{"compound": "cubic diamond (C)", "system": "Al–Mg complex (Al(C)–Mg(C)), ground-state structure at each charge state q", "method": "HSE06", "lowest eigenvalue of the elastic dipole tensor in charge state +1, with the Fermi level at the VBM (positive for lattice expansion) [eV]": 34.2, "intermediate principal double-force moment of the defect (elastic dipole, positive = expansive), charge +1, Fermi level at the top of the valence band [eV]": 56.4, "largest principal value of the elastic dipole tensor in charge state +1 with the Fermi level at the VBM (positive for lattice expansion) [eV]": 56.4}
{"compound": "rock salt MgO", "system": "interstitial Pd (Pd(i)), in the lowest-lying minimum on its diffusion path", "method": "r2SCAN", "remark": "not checked against measurements", "P_min (q = 0), lowest principal value of the elastic dipole tensor Pij (P > 0 for expansion) [eV]": 22.3, "middle principal value of the elastic dipole tensor Pij at q = 0 (positive = expands the crystal) [eV]": 35.4, "largest principal value of the elastic dipole tensor in charge state 0 (positive for lattice expansion) [eV]": 44.4}
{"compound": "monoclinic HfO2", "space_group": "P2_1/c", "system": "Ta–N complex (Ta(Hf)–N(i)), ground-state structure at each charge state q", "method": "HSE06", "remark": "the pair may not be bound; the supercell may bias an open shell's anisotropy; not checked against measurements", "lowest eigenvalue of the elastic dipole tensor in charge state +3, with the Fermi level at the VBM (positive for lattice expansion) [eV]": -2.8, "intermediate principal double-force moment of the defect (elastic dipole, positive = expansive), charge +3, Fermi level at the top of the valence band [eV]": 6.1, "largest principal value of the elastic dipole tensor in charge state +3 with the Fermi level at the VBM (positive for lattice expansion) [eV]": 8.5}
{"compound": "θ-Al2O3", "space_group": "C2/m", "system": "F–Ga complex (F(O)–Ga(Al)), ground-state structure at each charge state q", "method": "DD-r2SCAN", "remark": "not checked against measurements", "lowest eigenvalue of the elastic dipole tensor in charge state -1, with the Fermi level at the VBM (positive for lattice expansion) [eV]": 6.7, "intermediate principal double-force moment of the defect (elastic dipole, positive = expansive), charge -1, Fermi level at the top of the valence band [eV]": 9.4, "largest principal value of the elastic dipole tensor in charge state -1 with the Fermi level at the VBM (positive for lattice expansion) [eV]": 12.7}
{"compound": "β-Si3N4", "space_group": "P63/m", "system": "Mg on Si's site next to P on Si's site, in its lowest form at each charge", "method": "r2SCAN", "remark": "not checked against measurements", "lowest eigenvalue of the elastic dipole tensor in charge state -1, with the Fermi level at the VBM (positive for lattice expansion) [eV]": 6.6, "intermediate principal double-force moment of the defect (elastic dipole, positive = expansive), charge -1, Fermi level at the top of the valence band [eV]": 10.2, "largest principal value of the elastic dipole tensor in charge state -1 with the Fermi level at the VBM (positive for lattice expansion) [eV]": 14.1}
{"compound": "hexagonal GeO2", "system": "Hf–N complex (Hf(Ge)–N(O)), ground-state structure at each charge state q", "method": "r2SCAN", "remark": "the pair may not be bound; the supercell may bias an open shell's anisotropy; not checked against measurements", "P_min (q = 0), lowest principal value of the elastic dipole tensor Pij (P > 0 for expansion) [eV]": 1.6, "middle principal value of the elastic dipole tensor Pij at q = 0 (positive = expands the crystal) [eV]": 3.5, "largest principal value of the elastic dipole tensor in charge state 0 (positive for lattice expansion) [eV]": 7.6}
{"compound": "rhombohedral LaAlO3", "space_group": "R-3c", "system": "Hf on Al's site next to N on O's site, in its lowest form at each charge", "method": "DD-r2SCAN", "remark": "rough, as the host's stress is far from linear; not checked against measurements", "lowest eigenvalue of the elastic dipole tensor in charge state +2, with the Fermi level at the VBM (positive for lattice expansion) [eV]": 11.1, "intermediate principal double-force moment of the defect (elastic dipole, positive = expansive), charge +2, Fermi level at the top of the valence band [eV]": 28.6, "largest principal value of the elastic dipole tensor in charge state +2 with the Fermi level at the VBM (positive for lattice expansion) [eV]": 35.2}
{"compound": "2H-AlN", "system": "Hf–Ti complex (Hf(Al)–Ti(Al)), ground-state structure at each charge state q", "method": "DD-r2SCAN", "remark": "not checked against measurements", "lowest eigenvalue of the elastic dipole tensor in charge state +1, with the Fermi level at the VBM (positive for lattice expansion) [eV]": 13.7, "intermediate principal double-force moment of the defect (elastic dipole, positive = expansive), charge +1, Fermi level at the top of the valence band [eV]": 17.7, "largest principal value of the elastic dipole tensor in charge state +1 with the Fermi level at the VBM (positive for lattice expansion) [eV]": 19.6}
{"compound": "zinc-blende GaAs", "space_group": "F-43m", "system": "Pt on Ga's site, in its lowest form at each charge", "method": "r2SCAN", "remark": "the spin is unsure", "lowest eigenvalue of the elastic dipole tensor in charge state -1, with the Fermi level at the VBM (positive for lattice expansion) [eV]": -2.7, "intermediate principal double-force moment of the defect (elastic dipole, positive = expansive), charge -1, Fermi level at the top of the valence band [eV]": -2.0, "largest principal value of the elastic dipole tensor in charge state -1 with the Fermi level at the VBM (positive for lattice expansion) [eV]": 4.7}
{"compound": "hafnon (HfSiO4)", "system": "Al–vacancy complex (Al(Si)–Va(O)), ground-state structure at each charge state q", "method": "DD-r2SCAN", "remark": "not checked against measurements", "lowest eigenvalue of the elastic dipole tensor in charge state +1, with the Fermi level at the VBM (positive for lattice expansion) [eV]": -2.5, "intermediate principal double-force moment of the defect (elastic dipole, positive = expansive), charge +1, Fermi level at the top of the valence band [eV]": 3.1, "largest principal value of the elastic dipole tensor in charge state +1 with the Fermi level at the VBM (positive for lattice expansion) [eV]": 14.7}
{"compound": "zinc blende InP", "system": "interstitial C (C(i)), in the lowest-lying minimum on its diffusion path", "method": "HSE06", "remark": "a rival form or path lies close; the same calculation in r2SCAN missed its lab check", "lowest eigenvalue of the elastic dipole tensor in charge state +2, with the Fermi level at the VBM (positive for lattice expansion) [eV]": 9.5, "intermediate principal double-force moment of the defect (elastic dipole, positive = expansive), charge +2, Fermi level at the top of the valence band [eV]": 10.7, "largest principal value of the elastic dipole tensor in charge state +2 with the Fermi level at the VBM (positive for lattice expansion) [eV]": 10.7}
{"compound": "4H-SiC", "space_group": "P63mc", "system": "Ga on Si's site next to Mg on Si's site, in its lowest form at each charge", "method": "r2SCAN", "remark": "not checked against measurements", "P_min (q = 0), lowest principal value of the elastic dipole tensor Pij (P > 0 for expansion) [eV]": 12.9, "middle principal value of the elastic dipole tensor Pij at q = 0 (positive = expands the crystal) [eV]": 17.6, "largest principal value of the elastic dipole tensor in charge state 0 (positive for lattice expansion) [eV]": 18.6}
{"compound": "fluorite CaF2", "system": "Al–vacancy complex (Al(Ca)–Va(Ca)), in the lowest-lying minimum on its diffusion path", "method": "PBEsol", "remark": "a rival form or path lies close; not checked against measurements", "lowest eigenvalue of the elastic dipole tensor in charge state -1, with the Fermi level at the VBM (positive for lattice expansion) [eV]": 3.6, "intermediate principal double-force moment of the defect (elastic dipole, positive = expansive), charge -1, Fermi level at the top of the valence band [eV]": 5.2, "largest principal value of the elastic dipole tensor in charge state -1 with the Fermi level at the VBM (positive for lattice expansion) [eV]": 6.6}
{"compound": "bixbyite In2O3", "space_group": "Ia-3", "system": "C–Mo complex (C(O)–Mo(In)), ground-state structure at each charge state q", "method": "HSE06", "remark": "not checked against measurements", "lowest eigenvalue of the elastic dipole tensor in charge state +3, with the Fermi level at the VBM (positive for lattice expansion) [eV]": 1.5, "intermediate principal double-force moment of the defect (elastic dipole, positive = expansive), charge +3, Fermi level at the top of the valence band [eV]": 4.6, "largest principal value of the elastic dipole tensor in charge state +3 with the Fermi level at the VBM (positive for lattice expansion) [eV]": 10.5}
{"compound": "diamond cubic Si", "space_group": "Fd-3m", "system": "Se on Si's site next to a vacancy of Si, in its lowest form at each charge", "method": "DD-r2SCAN", "lowest eigenvalue of the elastic dipole tensor in charge state +1, with the Fermi level at the VBM (positive for lattice expansion) [eV]": -19.4, "intermediate principal double-force moment of the defect (elastic dipole, positive = expansive), charge +1, Fermi level at the top of the valence band [eV]": -3.1, "largest principal value of the elastic dipole tensor in charge state +1 with the Fermi level at the VBM (positive for lattice expansion) [eV]": 3.5}
{"compound": "HfZrO4", "space_group": "Pc", "system": "Mg–Sc complex (Mg(Hf)–Sc(Hf)), ordered alloy, ground-state structure in each charge state", "method": "DD-r2SCAN", "remark": "the pair may not be bound; not checked against measurements", "lowest eigenvalue of the elastic dipole tensor in charge state -3, with the Fermi level at the VBM (positive for lattice expansion) [eV]": -0.1, "intermediate principal double-force moment of the defect (elastic dipole, positive = expansive), charge -3, Fermi level at the top of the valence band [eV]": 9.4, "largest principal value of the elastic dipole tensor in charge state -3 with the Fermi level at the VBM (positive for lattice expansion) [eV]": 10.5}
{"compound": "wurtzite GaN", "space_group": "P63mc", "system": "Nb on Ga's site, in its lowest form at each charge", "method": "r2SCAN", "remark": "not checked against measurements", "lowest eigenvalue of the elastic dipole tensor in charge state +1, with the Fermi level at the VBM (positive for lattice expansion) [eV]": 3.0, "intermediate principal double-force moment of the defect (elastic dipole, positive = expansive), charge +1, Fermi level at the top of the valence band [eV]": 8.9, "largest principal value of the elastic dipole tensor in charge state +1 with the Fermi level at the VBM (positive for lattice expansion) [eV]": 11.5}
{"compound": "diamond-cubic Ge", "space_group": "Fd-3m", "system": "In–vacancy complex (In(Ge)–Va(Ge)), ground-state structure at each charge state q", "method": "r2SCAN", "remark": "the spin is unsure", "lowest eigenvalue of the elastic dipole tensor in charge state -1, with the Fermi level at the VBM (positive for lattice expansion) [eV]": -17.1, "intermediate principal double-force moment of the defect (elastic dipole, positive = expansive), charge -1, Fermi level at the top of the valence band [eV]": -2.1, "largest principal value of the elastic dipole tensor in charge state -1 with the Fermi level at the VBM (positive for lattice expansion) [eV]": -2.1}
{"compound": "β-Ga2O3", "space_group": "C2/m", "system": "Ca–Fe complex (Ca(Ga)–Fe(Ga)), ground-state structure at each charge state q", "method": "r2SCAN", "remark": "the supercell may bias an open shell's anisotropy; not checked against measurements", "lowest eigenvalue of the elastic dipole tensor in charge state -1, with the Fermi level at the VBM (positive for lattice expansion) [eV]": 15.1, "intermediate principal double-force moment of the defect (elastic dipole, positive = expansive), charge -1, Fermi level at the top of the valence band [eV]": 16.3, "largest principal value of the elastic dipole tensor in charge state -1 with the Fermi level at the VBM (positive for lattice expansion) [eV]": 18.3}
{"compound": "zinc blende CdTe", "system": "As–Cl complex (As(Te)–Cl(Te)), ground-state structure at each charge state q", "method": "DD-r2SCAN", "remark": "not checked against measurements", "P_min (q = 0), lowest principal value of the elastic dipole tensor Pij (P > 0 for expansion) [eV]": -4.8, "middle principal value of the elastic dipole tensor Pij at q = 0 (positive = expands the crystal) [eV]": -4.7, "largest principal value of the elastic dipole tensor in charge state 0 (positive for lattice expansion) [eV]": -2.5}
{"compound": "alpha-quartz SiO2", "space_group": "P3_221", "system": "C–Cu complex (C(O)–Cu(i)), ground-state structure at each charge state q", "method": "HSEsol", "remark": "not checked against measurements", "lowest eigenvalue of the elastic dipole tensor in charge state -1, with the Fermi level at the VBM (positive for lattice expansion) [eV]": 1.7, "intermediate principal double-force moment of the defect (elastic dipole, positive = expansive), charge -1, Fermi level at the top of the valence band [eV]": 4.8, "largest principal value of the elastic dipole tensor in charge state -1 with the Fermi level at the VBM (positive for lattice expansion) [eV]": 9.2}
{"compound": "CuAu-I ordered InGaAs2", "system": "Ag-for-Ga substitution (Ag(Ga)), ordered alloy, ground-state structure in each charge state", "method": "r2SCAN", "remark": "the spin is unsure; not checked against measurements", "P_min (q = 0), lowest principal value of the elastic dipole tensor Pij (P > 0 for expansion) [eV]": -3.7, "middle principal value of the elastic dipole tensor Pij at q = 0 (positive = expands the crystal) [eV]": 4.5, "largest principal value of the elastic dipole tensor in charge state 0 (positive for lattice expansion) [eV]": 4.5}
{"compound": "wurtzite ZnO", "space_group": "P63mc", "system": "Pb on Zn's site, in its lowest form at each charge", "method": "r2SCAN", "remark": "not checked against measurements", "lowest eigenvalue of the elastic dipole tensor in charge state +1, with the Fermi level at the VBM (positive for lattice expansion) [eV]": 12.9, "intermediate principal double-force moment of the defect (elastic dipole, positive = expansive), charge +1, Fermi level at the top of the valence band [eV]": 13.9, "largest principal value of the elastic dipole tensor in charge state +1 with the Fermi level at the VBM (positive for lattice expansion) [eV]": 13.9}
{"compound": "zircon (ZrSiO4)", "system": "interstitial Pt (Pt(i)), in the lowest-lying minimum on its diffusion path", "method": "r2SCAN", "remark": "a rival form or path lies close; not checked against measurements", "P_min (q = 0), lowest principal value of the elastic dipole tensor Pij (P > 0 for expansion) [eV]": 11.4, "middle principal value of the elastic dipole tensor Pij at q = 0 (positive = expands the crystal) [eV]": 16.6, "largest principal value of the elastic dipole tensor in charge state 0 (positive for lattice expansion) [eV]": 21.4}